Simulation summary

We ran r²SCAN+rVV10 on a freestanding HfO2 membrane with (011) faces and 3 cation layers, derived from the polar oIII polymorph (Pca2_1) (polar axis c, bare, faces named by its polarization as cut) (remark: not checked against measurements; the film left that phase as it relaxed, and what it became depends on the search) and found that its half the slab's total excess 2D stress along the 5.22 Å lattice vector (tensile positive) is 0.52 N/m, its excess in-plane normal force per unit width per face perpendicular to the 5.22 Å cell edge (positive in tension) is 4.27 N/m and its magnitude of the excess shear stress per face along the 5.22 Å cell edge is 0.49 N/m.